Calculated properties

| Crystal | System | Method | Remark | Log10 of the prefactor in s⁻¹ (including the zero-point term, 25 °C) | Log10 of the rate constant in s⁻¹ (once the molecule is beside the bond, 400 °C) | Log10 of the rate per bond in s⁻¹ (in equilibrium with the gas at 1 bar, 400 °C) | Log10 of the prefactor in s⁻¹ (including the zero-point term, 400 °C) | Log10 of the rate constant in s⁻¹ (once the molecule is beside the bond, 900 °C) | Log10 of the rate per bond in s⁻¹ (in equilibrium with the gas at 1 bar, 900 °C) |
|---|---|---|---|---|---|---|---|---|---|
| a-SiCN:H (39 at.% H, Si36N22C28H54) | reaction Si-N + NH3 → Si-NH2 + H-N of one molecule with one Si-N bond, single bond of length 1.77 Å chosen for a low saddle-point energy, nearest neighbours 3 N and 1 C for the attacked Si and 3 Si for the leaving N, angles to the bond at the latter 118° and 122° | transition-state theory on r2SCAN+rVV10 | not checked against measurements; the glass is a bond-switching model; rough, as the saddle's unstable mode wasn't resolved; no tunnelling or back reaction | 8.7 | -0.1 | -2.4 | 8.9 | 3.7 | 0.6 |